Computed values

Q: What does r2SCAN+rVV10 give for monoclinic GeI3Rb (space group Cc)?
A: The theoretical band gap is 1.15 eV.

Task: estimate the HSE06 result for hexagonal AlCOSc (space group P6_3mc).
Answer: theoretical band gap 2.20 eV